DFT results

compound & case & theory & remark & stable charge across the gap of Si [e] \\
\hline
SiO$_{2}$/Si(001) interface with B substituting the Si of a dangling bond backed by two Si and one O & distance from interface 1 into the Si: 1.3 Å & DFT (r2SCAN) & one site in one model; shallow levels aren't counted & 0.00 \\